{"formula": "YAu3", "sg": "Pmmn", "xc": "r2SCAN", "free-carrier plasma frequency [eV]": 4.58, "v_F,rms [×10⁵ m/s]": 6.94, "electrical resistivity times electron MFP [×10⁻¹⁶ Ω m²]": 17.7, "minimum plasma energy ħω_p [eV]": 4.23, "highest plasma frequency ω_p in any direction [eV]": 4.83, "resistivity × MFP along the best axis [×10⁻¹⁶ Ω m²]": 15.5}
{"formula": "CrMn", "sg": "Pm-3m", "xc": "r2SCAN", "Cr atomic magnetic moment μ(Cr) [μ_B]": -2.89, "Mn atomic magnetic moment μ(Mn) [μ_B]": 3.72}
{"formula": "Al2 Si1 Te6", "sg": "C2/c, no. 15", "xc": "r2SCAN+rVV10", "volume [Å^3/atom]": 36.7}
{"formula": "Au3 Rb1 Tl4", "sg": "P4/mmm, no. 123", "xc": "r2SCAN", "spectral extent of optical hyperbolicity [eV]": 0.00, "average interband contribution to Im(ε) in the 800–2500 nm range": 25}